First-principles data

Crystal & Case & Theory & Bader partial charge of the reacting bismuth atom at the transition state [e] & Bader partial charge of the reacting phosphorus atom at the transition state [e] \\
\hline
clean (110) face of GaP & reaction Bi (adatom) + P (top layer) → Bi (top layer) + P (adatom) (an adatom's exchange into the top layer), cell cross-section 1.25 nm² parallel to the surface & r²SCAN+rVV10 & 0.10 & -0.59 \\